First-principles data

KTa30W4Sb4 (P4/mmm, tetragonal) was studied in r2SCAN+rVV10, where its average surface energy γ_avg of the Wulff particle equals 0.93 J/m2, its Wulff area fraction of the main facet family equals 74 %, its Wulff shape flatness equals 5.12, its degree of elongation of the equilibrium particle shape equals 1, its sphericity of the Wulff shape equals 0.60 and its formation energy of a 5 nm nanoparticle equals 0.157 eV/atom.

The (01-18) face of ScZr2N2 (R-3m, rhombohedral) was studied in r2SCAN+rVV10, where its γ_surf equals 1.91 J/m2.

Y2O2(SO4) (C2/c, monoclinic) was studied in DFT (r2SCAN), where its ρ_calc equals 4.79 g/cm³, its energy relative to the most stable decomposition products equals -56 meV per atom and its energy of cohesion equals 6.09 eV/atom.

Within rev-vdW-DF2, CuAl3Si2O9 (Cm) is found to have a ρ_calc of 3.44 g/cm³ and an energy relative to the most stable decomposition products of 81 meV per atom.

Within hybrid DFT (HSE06), Y3BiO7 (Cmcm, orthorhombic) is found to have a volume per atom of 13.7 Å^3/atom.

KTi3Si3As3 (Fmmm, orthorhombic) was studied in DFT (r2SCAN), where its formation enthalpy equals -0.63 eV/atom.

Cr9Si2O15(CH3)2(BO3) (P-1, triclinic) was studied in r2SCAN+U+rVV10, where its formation enthalpy equals -1.98 eV/atom.

Within DFT (r2SCAN), TaAl2Si (I4/mmm, tetragonal) is found to have a ρ_calc of 7.25 g/cm³, an energy of cohesion of 5.18 eV/atom and a density of states at the Fermi level of 0.342 per eV per atom.

Within r2SCAN+rVV10, Na2CdGeS4 (I-4, tetragonal) is found to have a ρ_calc of 3.08 g/cm³, an energy relative to the most stable decomposition products of 20 meV per atom and an energy of cohesion of 3.42 eV/atom.

Within DFT (r2SCAN), the (001) face of LaYCu4 (C2/m, monoclinic) is found to have a γ_surf of 1.00 J/m2.

GeSi11C12 (Pm, monoclinic) was studied in r2SCAN+rVV10, where its G-modulus equals 198 GPa and its Young's modulus E equals 460 GPa.

Gd4NiHf2O12 (P1, triclinic) was studied in DFT (r2SCAN), where its volume per atom equals 13.2 Å^3/atom.